Task: estimate the r2SCAN result for tetragonal Cu₃SeS₂ [I4̄m2].
Answer: E_f -0.26 eV/atom

Task: estimate the HSE06 result for monoclinic IrBaLiF₆ [P2₁/c].
Answer: calculated electronic band gap 4.76 eV

Q: What does PBEsol give for the (211) facet of cubic RhNiY₂ [Fm3̄m] (NM calculation)?
A: The surface energy per unit area is 1.33 J/m^2.

Q: What does r2SCAN, from the optical spectrum give for orthorhombic ZnAu₃Ba₂ [Fmmm]?
A: The ħω_p (Drude) is 4.12 eV.

Task: estimate the r2SCAN result for YZr2N3 [P-3m1].
Answer: bulk modulus K 230 GPa

Task: estimate the linear response in r2SCAN result for trigonal Mg₆LiB₂ [P3m1] (spin-orbit: if heavy).
Answer: r2SCAN electron-phonon coupling constant λ including any spin-orbit correction 0.32

Task: estimate the r2SCAN result for LiPt4InBi3 [P-6m2].
Answer: shear modulus 32 GPa and tensile modulus 88 GPa

Task: estimate the r2SCAN+U result for perovskite VCdO₃ [Pnma].
Answer: calculated minimum direct band gap 0.72 eV